Calculated properties

When SrTiO2Se (Pmm2) is calculated with GGA-PBEsol, the average volume per atom is 17.4 Å³/atom.
When Ba3Ti2SnO9 (P4/mmm) (at 4 GPa) is calculated with rigid-ion Morse (force field), the average volume per atom is 12.9 Å³/atom.